Q: What does DFT-HSE06 give for a neutral P-on-Zn antisite in AcZn2PN4 [I-42m] (32-atom cell, from the pure elements) (remark: doubtful: it includes the strain energy of another functional's geometry)?
A: The energy of formation is 2.5 eV.

Task: estimate the rev-vdW-DF2 result for a neutral silver vacancy in AgBa$_2$Ge$_3$Zn$_4$ [P-4m2] (40-atom cell, from the pure elements) (remark: doubtful: it includes the strain energy of another functional's geometry).
Answer: energy of formation 0.2 eV